Calculated properties

Crystal	Symmetry	Theory	Result
lithium lanthanum platinum germanide LiLaPt₂Ge₂	P3̄m1	r2SCAN meta-GGA	DOS at the Fermi level (SOC included) 0.36 per eV per atom
BaCaBi intermetallic	I4/mmm	r2SCAN+rVV10	DOS at the Fermi level (SOC included) 0.13 per eV per atom
MnPd₄Bi intermetallic	C2/m	r2SCAN meta-GGA	DOS at the Fermi level (SOC included) 0.47 per eV per atom
tantalum niobium antimonide TaNb₁₄Sb	P4/mmm	r2SCAN meta-GGA	DOS at the Fermi level (SOC included) 1.10 per eV per atom
MgIr₄Zn₈ intermetallic	I4/mmm	r2SCAN meta-GGA	DOS at the Fermi level (SOC included) 0.32 per eV per atom; cohesive energy including spin-orbit coupling 3.26 eV atom⁻¹
Cu2Au2Sn	P4/mbm	r2SCAN meta-GGA	DOS at the Fermi level (SOC included) 0.25 per eV per atom
Li₃La₂AlSn₄ intermetallic	P4̄m2	r2SCAN meta-GGA	DOS at the Fermi level (SOC included) 0.09 per eV per atom
calcium platinum antimonide CaPtSb	P6̄m2	r2SCAN meta-GGA	DOS at the Fermi level (SOC included) 0.40 per eV per atom
strontium tin germanide Sr₅SnGe₂	I4/mcm	r2SCAN meta-GGA	DOS at the Fermi level (SOC included) 0.12 per eV per atom
Hf2SiAsTe2	P-4m2	r2SCAN+rVV10	DOS at the Fermi level (SOC included) 0.21 per eV per atom
lanthanum platinum copper germanide La₂PtCu₃Ge₄	P4̄m2	r2SCAN meta-GGA	DOS at the Fermi level (SOC included) 0.33 per eV per atom
palladium telluride Pd₄Te	Fdd2	r2SCAN meta-GGA	DOS at the Fermi level (SOC included) 0.66 per eV per atom
LaHf₂Sn intermetallic	Cmcm	r2SCAN meta-GGA	DOS at the Fermi level (SOC included) 0.54 per eV per atom
ScIrSb	F-43m	r2SCAN meta-GGA	DOS at the Fermi level (SOC included) 0.84 per eV per atom
titanium nickel antimonide Ti₄Ni₁₅Sb	P4/mmm	r2SCAN meta-GGA	DOS at the Fermi level (SOC included) 0.34 per eV per atom
Al₂SbO₆	P4₂/mnm	r2SCAN meta-GGA	DOS at the Fermi level (SOC included) 0.41 per eV per atom